crystal, space group, case, method, result, observed
monoclinic MnO6Pb2Si, P21, -, r2SCAN+U, net magnetization 0.00 μ_B/atom, -
Pt6BeB, Fm-3m, no spin, r2SCAN, calculated density 14.15 g cm⁻³; cohesive energy 5.14 eV per atom; density of states at the Fermi level 1.40 per eV per atom, -
orthorhombic B2CoNi, Pmmn, -, r2SCAN, calculated density 7.44 g cm⁻³; decomposition energy ΔE_d (compound minus competing phases) 19 meV atom⁻¹; cohesive energy 5.69 eV per atom; density of states at the Fermi level 0.47 per eV per atom, -
Th2AsI2, R-3m, -, PBE, formation energy per atom -1.25 eV per atom, -
tetragonal CsF4Mn, P4/mbm, -, r2SCAN+U, maximum on-site magnetic moment 3.30 μ_B; μ_0M_s 0.46 T; ferromagnetic stabilization energy relative to the lowest competing magnetic order 0.0 meV per magnetic atom, "CsF4Mn (phase not stated): ordered moment = 4.04 μB (powder, for Mn, neutron diffraction)"
tetragonal HgNa2Se4Sn, I-4, -, r2SCAN+rVV10, average volume per atom 29.8 Å³ per atom, -
monoclinic F5FeMn, C2, -, r2SCAN+U, formation energy per atom -2.76 eV per atom, -
monoclinic CrO6V2, Pc, -, r2SCAN+U, average volume per atom 9.9 Å³ per atom, -